Calculated properties

1. CuVGe2O6 (C2/c): PBE+U calculated band gap on the k-point mesh, which may exceed the true gap (0 if below 0.1 eV) 0.41 eV
2. K5CoO4 (Pmn21): PBE+U calculated band gap on the k-point mesh, which may exceed the true gap (0 if below 0.1 eV) 1.56 eV
3. BaCa2Co6O12 (P-6): PBE+U calculated band gap on the k-point mesh, which may exceed the true gap (0 if below 0.1 eV) 1.21 eV
4. Li4MnB2O6 (Pnnm): PBE+U calculated band gap on the k-point mesh, which may exceed the true gap (0 if below 0.1 eV) 3.48 eV
5. BaMn7O12 (Im-3): r2SCAN calculated band gap on the k-point mesh, which may exceed the true gap (0 if below 0.1 eV) 0.00 eV
6. Fe2CoMo3O12 (Cmm2): r2SCAN calculated band gap on the k-point mesh, which may exceed the true gap (0 if below 0.1 eV) 0.00 eV
7. Na2MnO2 (C2/c): r2SCAN calculated band gap on the k-point mesh, which may exceed the true gap (0 if below 0.1 eV) 0.78 eV
8. Er5Ni2In4 (Pbam): PBE (remark: 4f levels left out) calculated band gap on the k-point mesh, which may exceed the true gap (0 if below 0.1 eV) 0.00 eV